First-principles data

DFT-PBEsol gives the fcc Cu Σ19(331)[1-10] STGB containing a solute In atom (area per solute atom of 1.11 nm²) (remark: only its sign in r2SCAN was checked against measurements) a Δ(2γ_int) per solute atom in the Rice-Wang model, solute at its most stable site on either fracture surface (negative = embrittling) of -0.81 eV.

DFT-PBEsol gives Al substituted for Mo at the coincidence heterointerface between (110)-oriented tetragonal MoSi2 and (110)-oriented bcc Ta (1 solute per 1.06 nm², 3:7 surface unit cell match, twist angle 24.7°, Ta strain 1.4% and -3.1%) (remark: the same calculation in r2SCAN missed its lab check; an idealized interface, with no sites tried inside the Ta; the conductor would break within itself first) a ΔW_sep per solute atom (Rice-Wang), solute on the MoSi2 fracture surface, negative for embrittlement of -1.38 eV.

DFT-PBEsol gives cobalt substituting for aluminum at the Σ7 (321)[-111] symmetric tilt grain boundary in CsCl-type RuAl (area per solute atom of 1.00 nm²) (remark: not checked against measurements) a Δ(2γ_int) per solute atom in the Rice-Wang model, solute at its most stable site on either fracture surface (negative = embrittling) of 0.49 eV.

RPBE predicts that Ru on the Si site at the (114)[1-10] symmetric tilt grain boundary in C11b MoSi2 (area per solute atom of 0.81 nm²) (remark: not checked against measurements; the fracture surfaces are metastable) has a Rice-Wang embrittlement energy per solute atom, signed negative for embrittlers and positive for cohesion enhancers, solute not redistributed after cleavage of 1.79 eV.

DFT (r2SCAN) gives Mo (bcc) sigma-5 (210)[001] symmetric tilt boundary containing Cr (area per solute atom of 0.89 nm²) (remark: only its sign was checked against measurements; the fracture surfaces are metastable) a Rice-Wang embrittlement energy per solute atom, signed negative for embrittlers and positive for cohesion enhancers, solute not redistributed after cleavage of -0.43 eV and a change in the Griffith work of interfacial separation due to the solute (solute left at the site where cleavage finds it) of -0.08 J m⁻².

DFT-PBEsol predicts that Cu substituting for Ta at the (11-22) twin boundary in WC-type TaN (one solute atom per 0.84 nm²) (remark: not checked against measurements) has a Rice-Wang embrittlement energy per solute atom, signed negative for embrittlers and positive for cohesion enhancers, solute not redistributed after cleavage of 0.18 eV.

RPBE gives Pd at the Σ3 symmetric tilt boundary with (112) boundary plane and [1-10] tilt axis in fcc Rh (area per solute atom of 0.71 nm²) (remark: only its sign in r2SCAN was checked against measurements) a Δ(2γ_int) per solute atom in the Rice-Wang model, solute at its most stable site on either fracture surface (negative = embrittling) of -0.50 eV.

DFT-PBEsol gives interstitial N at the coincidence interface of Al3Sc(111) with N-terminated wurtzite AlN(000-1) (one solute atom per 1.16 nm², matched at 4:13 surface cells, rotated by 13.9°, AlN strained by 3.2% and 3.2%) (remark: the same calculation in r2SCAN missed its lab check; an idealized interface, with no sites tried inside the AlN; the fracture surfaces are metastable; the conductor would break within itself first) a ΔW_sep per solute atom (Rice-Wang), solute on the Al3Sc fracture surface, negative for embrittlement of 0.18 eV.

DFT (r2SCAN) predicts that interstitial C at the metastable form of the Σ5 (310)[001] symmetric tilt grain boundary in θ-CuAl2 (area per solute atom of 0.91 nm²) (remark: not checked against measurements; a lower structure may exist; on the faces it's nearly two separate defects; the fracture surfaces are metastable) has a Δ(2γ_int) per solute atom in the Rice-Wang model, solute at its most stable site on either fracture surface (negative = embrittling) of -0.15 eV, a change in work of separation per unit area (solute at its most stable site on either fracture surface) of -0.03 J m⁻² and a free-surface segregation energy ΔE_seg^FS in CuAl2, relative to the solute on an interstitial bulk site, for the most stable site on either fracture surface (negative = segregation favored) of -0.83 eV.

DFT-PBEsol predicts that interfacial C replacing Si in the CSL-matched interface of bcc Ta(110) with B20 CoSi(001) (1 solute per 1.15 nm², 6:15 surface unit cell match, twist angle 1°, Ta strain 2.7% and -3.2%) (remark: the same calculation in r2SCAN missed its lab check; an idealized interface, with no sites tried inside the Ta; a lower structure may exist; a lower, rearranged form isn't counted; the interface was relaxed in a higher electronic state; the conductor would break within itself first) has a ΔW_sep per solute atom (Rice-Wang), solute on the CoSi fracture surface, negative for embrittlement of 1.40 eV.

DFT (r2SCAN) gives W substituting for Al at the coincidence interface of Al-terminated θ-CuAl2(001) with Ti(0001) (1 solute per 1.08 nm², 3:15 surface unit cell match, twist angle 15°, Ti strain 0.1% and -3.6%) (remark: this method missed its lab check; an idealized interface, with no sites tried inside the Ti; the partner has distorted; the host has moments that may be an artifact; the interface was relaxed in a higher electronic state; the conductor would break within itself first; the fracture surfaces are metastable) a Rice-Wang change in work of separation per solute atom, solute on the Ti fracture surface (negative if embrittling) of 2.38 eV and an areal change in interface separation energy caused by the solute, solute left on the Ti surface of 0.35 J m⁻².

RPBE predicts that Sc at the Mo(001)/TiN(001) coincidence interface (0.79 nm² of interface per solute atom, surface cell ratio 8:9, relative rotation 45°, residual TiN strain -0.7% / -0.7%) (remark: the same calculation in r2SCAN missed its lab check; an idealized interface, with no sites tried inside the TiN) has a Rice-Wang change in work of separation per solute atom, solute on the Mo fracture surface (negative if embrittling) of -0.35 eV.

r2SCAN+rVV10 gives Ti at the coincidence interface of Rh(111) with two sheets of graphene (one solute atom per 0.81 nm², matched at 13:16 surface cells, rotated by 13.9°, graphene strained by -1.6% and -1.6%) (remark: the same calculation in r2SCAN missed its lab check; an idealized interface, with no sites tried inside the graphene; the host has moments that may be an artifact) a Rice–Wang ΔW_sep per solute atom (solute on the graphene fracture surface, < 0 if embrittling) of 6.57 eV and a ΔW_sep per area, solute on the graphene fracture surface of 1.30 J m⁻².

RPBE predicts that the Sn atom at the [1-100]-axis symmetric tilt grain boundary on the (11-24) plane of hcp Ru (area per solute atom of 0.65 nm²) (remark: only its sign in r2SCAN was checked against measurements) has a Δ(2γ_int) per solute atom in the Rice-Wang model, solute at its most stable site on either fracture surface (negative = embrittling) of -2.02 eV.

DFT (r2SCAN) predicts that indium at the coincidence-lattice interface between Cu(111) and the N-terminated (000-1) face of wurtzite-structure AlN (0.72 nm² of interface per solute atom, surface cell ratio 13:9, relative rotation 13.9°, residual AlN strain -2.2% / -2.2%) (remark: this method missed its lab check; an idealized interface, with no sites tried inside the AlN; the cell's two interfaces act on each other across the thin layer; the fracture surfaces are metastable; the conductor would break within itself first; includes a transfer of charge that parted faces wouldn't have) has a ΔW_sep per solute atom (Rice-Wang), solute on the AlN fracture surface, negative for embrittlement of -1.82 eV and a solute-induced change in the work of separation per unit area, with the solute left on the AlN fracture surface of -0.41 J m⁻².

DFT-PBEsol predicts that tungsten at the coincidence-lattice interface between Rh(111) and the N-terminated (000-1) face of wurtzite-structure AlN (0.75 nm² of interface per solute atom, surface cell ratio 4:3, relative rotation 30°, residual AlN strain -0.1% / -0.1%) (remark: the same calculation in r2SCAN missed its lab check; an idealized interface, with no sites tried inside the AlN; includes a transfer of charge that parted faces wouldn't have) has a ΔW_sep per solute atom (Rice-Wang), solute on the AlN fracture surface, negative for embrittlement of -1.19 eV.